First-principles data

At the PBEsol on HSE06 geometries level, an N vacancy (charge 0; spin moment 1 μB; 0.4 Å into the amorphous Si4O5N2 from the interface; nearest its centre are Si at 1.4 Å, Si at 1.5 Å and Si at 2.0 Å) in a stack of Si4O5N2 on Si(001) (remark: atoms' shifts narrowly missed their lab check; one small model of the interface) shows a defect-induced initial-state O 1s core-level shift for one atom 3.5 Å from the defect center of 0.06 eV, a defect-induced initial-state Si 2p core-level shift for one atom 3.7 Å from the defect center of 0.09 eV, a defect-induced initial-state Si 2p binding-energy shift averaged over 2 atoms 3.8 Å from the defect center (lower-valued of 2 site types at that distance) of 0.00 eV and a defect-induced initial-state Si 2p binding-energy shift for one atom 3.8 Å from the defect center (higher-valued of 2 site types at that distance) of 0.08 eV.